Computed values

1. Cs4RuO4 [I4/m], N substituting for O, 1 in 16: HSE06 (remark: not the ground state) calculated largest spacing between adjacent energy levels near the Fermi level 1.950 eV, calculated energy of the lowest unoccupied state relative to the highest occupied state 1.950 eV, total spin moment per cell 7 μ_B, maximum site-projected spin moment 1.184 μ_B
2. In₆P₃As₂Sb [No. 1], Te_As center, 1 in 6: HSE06 calculated largest spacing between adjacent energy levels near the Fermi level 0.551 eV, calculated energy of the lowest unoccupied state relative to the highest occupied state 0.000 eV
3. delafossite copper aluminum oxide [No. 166], Fe_Cu center, 14.3% Fe: HSE06 (remark: doubtful) calculated largest spacing between adjacent energy levels near the Fermi level 2.057 eV
4. FrZnAs [No. 194], In_Zn center, 1 in 8: HSE06 calculated largest spacing between adjacent energy levels near the Fermi level 0.395 eV, calculated energy of the lowest unoccupied state relative to the highest occupied state 0.000 eV
5. InGa₄NAs₄ [No. 8]: B3PW91 calculated largest spacing between adjacent energy levels near the Fermi level 0.535 eV, calculated energy of the lowest unoccupied state relative to the highest occupied state 0.535 eV
6. ScGa₂AlO₆ [No. 15], F_O center (next to 1 Al, 1 Ga and 2 Sc), 8.33% F: mBEEF calculated largest spacing between adjacent energy levels near the Fermi level 3.500 eV, calculated energy of the lowest unoccupied state relative to the highest occupied state 0.000 eV
7. LaScFe₂O₆ [No. 146], Sc_Fe⁰ center (site 1 of 2), 40-atom cell: HSE06 calculated largest spacing between adjacent energy levels near the Fermi level 2.643 eV, calculated energy of the lowest unoccupied state relative to the highest occupied state 2.643 eV, total spin moment per cell 35 μ_B, maximum site-projected spin moment 4.135 μ_B
8. Cs₂NaVF₆ [No. 166], Cr_V center (site 1 of 2), 1 in 4: r2SCAN+rVV10 (remark: doubtful: the run may have ended in a false, metastable or unconverged electronic or spin state) calculated largest spacing between adjacent energy levels near the Fermi level 1.867 eV, calculated energy of the lowest unoccupied state relative to the highest occupied state 0.000 eV